{"formula": "AgGa8", "sg": "No. 139", "xc": "DFT-r2SCAN", "ε″ (interband, 0.5 eV)": 281, "ε″ (interband, 0.75 eV)": 156, "ε″ (interband, 1 eV)": 95, "ε″ (interband, 1.25 eV)": 61, "ε″ (interband, 1.5 eV)": 45, "ε″ (interband, 2 eV)": 21}
{"formula": "Ag4Pd3Sc2", "sg": "No. 12", "xc": "DFT-r2SCAN", "ε″ (interband, 0.5 eV)": 61, "ε″ (interband, 0.75 eV)": 32, "ε″ (interband, 1 eV)": 25, "ε″ (interband, 1.25 eV)": 18, "ε″ (interband, 1.5 eV)": 12, "ε″ (interband, 2 eV)": 15}
{"formula": "Al2Ga2La", "sg": "No. 129", "xc": "DFT-r2SCAN", "ε″ (interband, 3 eV)": 21, "ε″ (interband, 5 eV)": 6.4}
{"formula": "CuGe2Mg2", "sg": "No. 12", "xc": "DFT-r2SCAN", "ε″ (interband, 3 eV)": 25, "ε″ (interband, 5 eV)": 7.0}
{"formula": "CSe2Ta2", "sg": "No. 166", "xc": "r2SCAN+rVV10", "ε″ (interband, 3 eV)": 10, "ε″ (interband, 5 eV)": 9.6}
{"formula": "lanthanum bismuthide", "sg": "No. 225", "xc": "r2SCAN+rVV10", "ε″ (interband, 0.5 eV)": 4.7, "ε″ (interband, 0.75 eV)": 12, "ε″ (interband, 1 eV)": 12, "ε″ (interband, 1.25 eV)": 13, "ε″ (interband, 1.5 eV)": 12, "ε″ (interband, 2 eV)": 9.7}
{"formula": "HfNiSi3", "sg": "No. 65", "xc": "DFT-r2SCAN", "ε″ (interband, 0.5 eV)": 56, "ε″ (interband, 0.75 eV)": 36, "ε″ (interband, 1 eV)": 41, "ε″ (interband, 1.25 eV)": 35, "ε″ (interband, 1.5 eV)": 26, "ε″ (interband, 2 eV)": 21}
{"formula": "CaMgPt2", "sg": "No. 47", "xc": "DFT-r2SCAN", "ε″ (interband, 0.5 eV)": 9.0, "ε″ (interband, 0.75 eV)": 26, "ε″ (interband, 1 eV)": 36, "ε″ (interband, 1.25 eV)": 43, "ε″ (interband, 1.5 eV)": 27, "ε″ (interband, 2 eV)": 14}